Calculated properties

F-terminated Si(100)-(2×1), one F per dimer atom, etch step (*Ge)SiF3 → *GeF + SiF2(g) (SiF2 leaving; once the site has reacted with 2 F2; Ge in place of three of the site's Si neighbours), 1.18 nm² slab cell
functional: transition-state theory on rev-vdW-DF2//r²SCAN+rVV10
remark: r2SCAN+rVV10 missed its lab check on barriers; a higher saddle may lie on the way; the products lie above the transition state; the saddle may be that of another motion
log10 of the rate constant of the barrier-crossing step at 25 °C, with k in s⁻¹: -25.7
log10 of the rate constant of the barrier-crossing step at 250 °C, with k in s⁻¹: -8.4
log10 of the rate constant of the barrier-crossing step at 600 °C, with k in s⁻¹: 0.8

the reaction Al(CH3)3* → Al(CH3)2* + CH3* on Al/Ni-terminated NiAl(110) precovered with 7.5 Cl per nm², 0.94 nm² cell
functional: rev-vdW-DF2
remark: this method puts whole depositions too far uphill; the layer rearranges into a higher form than its reference, and a lower one may exist
energy of reaction with all species adsorbed separately: -0.61 eV